Within DFT (PBEsol), SnSeS (space group Pc, no. 7) (superlattice with a 2 + 2 repeat) is found to have a directionally averaged hole effective mass (harmonic mean) of 0.476 m0.

In4TeS (space group Cm, no. 8) (superlattice with a 1 + 1 repeat) was studied in DFT (PBEsol), where its average distance from Te to its 6 nearest neighbors equals 3.046 Å and its average distance from S to its 6 nearest neighbors equals 2.937 Å.